DFT results

| compound | symmetry | functional | result |
|---|---|---|---|
| CaGa7Pd5 | Imm2 | DFT-r2SCAN | mean Bader charge on calcium atoms 1.42 e; mean Bader charge on palladium atoms -0.66 e; mean Bader charge on gallium atoms 0.27 e |
| C14H13N2O6V | P-1 | r2SCAN+rVV10 | electron occupation of the 2p subshell per nitrogen atom 3.3; band center ε_2p − E_VBM of occupied N states -4.77 eV; electron occupation of the 1s subshell per hydrogen atom 0.7; band center ε_1s − E_VBM of occupied H states -5.98 eV; electron occupation of the 3d subshell per vanadium atom 3.0; band center ε_3d − E_VBM of occupied V states -4.56 eV |
| CuMnNbS4 | Imma | DFT-r2SCAN | minimum Cu–S interatomic distance 2.26 Å; minimum Mn–S interatomic distance 2.45 Å; minimum Nb–S interatomic distance 2.47 Å |
| BaPd4Ga8 | I4/mmm | DFT-r2SCAN | volume per atom 17 Å^3/atom |
| C15H13FO2 | P-1 | r2SCAN+rVV10 | electron effective mass at 2° from the a axis 8.9 m0; electron effective mass me* (21° off the b-axis) 22 m0 |
| CuZn13 | C2/m | DFT-r2SCAN | colour parameter L* 92; redness (a*) 0.00; colour coordinate b* -1; chroma C* 1 |
| BiSe4Tl2Y | P2/m | r2SCAN shifted to the HSE06 gap + spin-orbit coupling | theoretical onset–gap separation (E_onset − E_gap) 0.65 eV; photon energy hν at the 10 per micron onset of direct absorption 1.65 eV; α_dir(589 nm) 23 per μm; theoretical maximum power conversion efficiency of a 0.5 μm thick solar cell from direct absorption 5.6 % |
| Al4Cr | I4/m | DFT-r2SCAN | imaginary dielectric function ε2 (interband only) at 3 eV 25; imaginary dielectric function ε2 (interband only) at 5 eV 9.5 |